Compound & Symmetry & Functional & Result \\
\hline
orthorhombic NbRhSi & Pnma & r²SCAN & rms displacement u$_{rms}$ of Si along [100] at T = 298 K 0.062 angstrom; √⟨u_b²⟩ of Si at 298 K 0.059 angstrom; r.m.s. amplitude of thermal vibration of Si along the c-axis at T = 298 K 0.063 angstrom \\
monoclinic Na$_3$BS$_3$ & C2/c & r²SCAN & rms displacement u$_{rms}$ of S along [100] at T = 298 K 0.126 angstrom; √⟨u_b²⟩ of S at 298 K 0.125 angstrom; r.m.s. amplitude of thermal vibration of S along the c-axis at T = 298 K 0.133 angstrom \\
GaSCl & Pmn21 & r²SCAN+rVV10 & rms displacement u$_{rms}$ of Cl along [100] at T = 298 K 0.160 angstrom; √⟨u_b²⟩ of Cl at 298 K 0.142 angstrom; r.m.s. amplitude of thermal vibration of Cl along the c-axis at T = 298 K 0.145 angstrom \\
EuHfS3 & Pnma & r²SCAN & rms displacement u$_{rms}$ of Eu along [100] at T = 298 K 0.091 angstrom; √⟨u_b²⟩ of Eu at 298 K 0.113 angstrom; r.m.s. amplitude of thermal vibration of Eu along the c-axis at T = 298 K 0.115 angstrom; rms displacement u$_{rms}$ of Hf along [100] at T = 298 K 0.078 angstrom; √⟨u_b²⟩ of Hf at 298 K 0.078 angstrom; r.m.s. amplitude of thermal vibration of Hf along the c-axis at T = 298 K 0.084 angstrom \\
Ba2Ru7O18 & P-1 & r²SCAN & rms displacement u$_{rms}$ of Ba along [100] at T = 298 K 0.083 angstrom; √⟨u_b²⟩ of Ba at 298 K 0.087 angstrom; r.m.s. amplitude of thermal vibration of Ba along the c-axis at T = 298 K 0.099 angstrom; rms displacement u$_{rms}$ of Ru along [100] at T = 298 K 0.056 angstrom; √⟨u_b²⟩ of Ru at 298 K 0.056 angstrom; r.m.s. amplitude of thermal vibration of Ru along the c-axis at T = 298 K 0.057 angstrom \\
LiMgAlF6 & P321 & r²SCAN & r.m.s. amplitude of thermal vibration of F along the c-axis at T = 298 K 0.092 angstrom; r.m.s. amplitude of thermal vibration of F transverse to the c-axis at T = 298 K 0.088 angstrom \\
orthorhombic TbNiIn$_2$ & Cmcm & r²SCAN & rms displacement u$_{rms}$ of Tb along [100] at T = 298 K 0.089 angstrom; √⟨u_b²⟩ of Tb at 298 K 0.088 angstrom; r.m.s. amplitude of thermal vibration of Tb along the c-axis at T = 298 K 0.089 angstrom; rms displacement u$_{rms}$ of Ni along [100] at T = 298 K 0.084 angstrom; √⟨u_b²⟩ of Ni at 298 K 0.099 angstrom; r.m.s. amplitude of thermal vibration of Ni along the c-axis at T = 298 K 0.087 angstrom \\
β-HfMo2O8 & C2/c & r²SCAN & rms displacement u$_{rms}$ of O along [100] at T = 298 K 0.107 angstrom; √⟨u_b²⟩ of O at 298 K 0.105 angstrom; r.m.s. amplitude of thermal vibration of O along the c-axis at T = 298 K 0.104 angstrom \\
monoclinic BaSrGaGeN & P2$_1$/m & r²SCAN+rVV10 & rms displacement u$_{rms}$ of N along [100] at T = 298 K 0.094 angstrom; √⟨u_b²⟩ of N at 298 K 0.108 angstrom; r.m.s. amplitude of thermal vibration of N along the c-axis at T = 298 K 0.117 angstrom \\
rhombohedral InAl$_3$(BO$_3$)$_4$ & R32 & r²SCAN & r.m.s. amplitude of thermal vibration of In along the c-axis at T = 298 K 0.069 angstrom; r.m.s. amplitude of thermal vibration of In transverse to the c-axis at T = 298 K 0.066 angstrom; r.m.s. amplitude of thermal vibration of Al along the c-axis at T = 298 K 0.059 angstrom; r.m.s. amplitude of thermal vibration of Al transverse to the c-axis at T = 298 K 0.055 angstrom; r.m.s. amplitude of thermal vibration of B along the c-axis at T = 298 K 0.070 angstrom; r.m.s. amplitude of thermal vibration of B transverse to the c-axis at T = 298 K 0.057 angstrom \\
tetragonal Ba$_3$Sc$_2$H$_2$O$_5$ & I4/mmm & r²SCAN & r.m.s. amplitude of thermal vibration of H along the c-axis at T = 298 K 0.170 angstrom; r.m.s. amplitude of thermal vibration of H transverse to the c-axis at T = 298 K 0.183 angstrom \\
monoclinic Na$_2$BeB$_2$O$_5$ & C2/c & r²SCAN & rms displacement u$_{rms}$ of B along [100] at T = 298 K 0.080 angstrom; √⟨u_b²⟩ of B at 298 K 0.078 angstrom; r.m.s. amplitude of thermal vibration of B along the c-axis at T = 298 K 0.099 angstrom; rms displacement u$_{rms}$ of O along [100] at T = 298 K 0.095 angstrom; √⟨u_b²⟩ of O at 298 K 0.084 angstrom; r.m.s. amplitude of thermal vibration of O along the c-axis at T = 298 K 0.117 angstrom \\